DFT results

When a Cl atom (bonded to Al) of intact adsorbed AlCl3 on clean (001)-oriented monoclinic HfO₂ surface (coverage 0.95 per nm²) is calculated with r2SCAN ΔSCF on r2SCAN+rVV10 geometries (remark: not checked against measurements; the surface is metastable, as it has a lower form; at best metastable, as a reacted form is lower), the Cl 2p3/2 BE shift (reference: Cl attached to Al in AlCl₃ vapor) is -2.92 eV, the initial-state component of the Cl 2p3/2 binding energy shift with respect to Cl bound to Al in gaseous AlCl₃ is -1.78 eV and the screening contribution to the Cl 2p3/2 binding energy shift with respect to Cl bound to Al in gaseous AlCl₃ is -1.14 eV.